Simulation summary

We ran DFT (PBEsol) on PbS (lead sulfide) [No. 11] (external pressure of 1.5 GPa) and found that its calculated minimum direct band gap is 0.432 eV. Experimentally, PbS (rocksalt, Fm-3m) at ambient pressure has a smallest direct gap of 0.41 eV (300 K).

We ran DFT (PBEsol) on Nb3W3Mo3Mn2Fe [No. 44] and found that its N(E) within ~0.4 eV of E_F is 0.701 states/eV per atom, its spin polarisation in the vicinity of the Fermi level is 14.98 %, its maximum zone-centre phonon frequency ω_max of the modelled cell is 267.8 cm-1, its maximum site-projected spin moment is 0.983 μB and its ΔE_mix vs. F-43m NbWMoMn and F-43m NbWMoFe is 2.125 meV/atom.

We ran PET-OMAD-S (machine-learned potential) on VMoSiGe [Pmm2] and found that its Hill-averaged shear modulus G_H is 71.66 GPa, its Young's modulus E in the Hill approximation is 188.7 GPa, its Poisson's ratio (Voigt–Reuss–Hill average) is 0.316, its polycrystalline longitudinal sound velocity is 6.096 km/s, its polycrystalline shear wave velocity is 3.159 km/s and its Debye temperature from elastic constants is 433.6 K.

When Cu2SnSb2 [R-3m] is calculated with PET-OMat-S (machine-learned potential), the enthalpy of formation is 0.1 eV per atom.

When Ge5SSe3Te [No. 160] (+1% equibiaxial strain in (0001), other strain components zero) is calculated with r2SCAN meta-GGA (remark: without LO-TO splitting), the top zone-centre optical mode is 248 cm-1.

We ran DFT (PBEsol) on CaC2-type YC2 (+2% [110] uniaxial strain, lateral dimensions fixed) and found that its lowest optical-branch frequency at the BZ center (negative for an imaginary mode) is 303.2 cm-1.

When K4Na2AsSb [No. 187] is calculated with DFT-LDA, the enthalpy of formation is -0.5 eV per atom.

We ran DFT (PBEsol) on MgZnSeTe [No. 160] (biaxial ε_∥ = -0.8%, (0001) plane) and found that its ΔE vs. the undeformed cell is 1.276 meV/atom and its mean in-plane normal stress in the tension-positive convention is -0.779 GPa.